Computed values

When an O atom (neighbours Ga at 1.83 Å (which has 4 O), In at 2.15 Å (3 O), In at 2.21 Å (6 O); 3.85 Å from the defect) at an O vacancy holding one H (charge -1; as H on metal; the missing O was bonded to 1 Ga and 3 Zn; nearest metals Zn at 2.0 Å, Ga at 2.0 Å, In at 2.1 Å, Zn at 2.8 Å and Ga at 2.9 Å) in melt-quenched amorphous InGaZnO₄ (quench rate 3 K/ps) is calculated with DFT-r2SCAN (remark: such values missed their lab check; a learned potential made the glass; metals trap two of the electrons, and in HSE06 such forms are almost never as stable as charge +1), the ¹⁷O quadrupole coupling C_Q (eQV_zz/h) is 6.23 MHz and the asymmetry ηQ of the quadrupole coupling tensor is 0.48.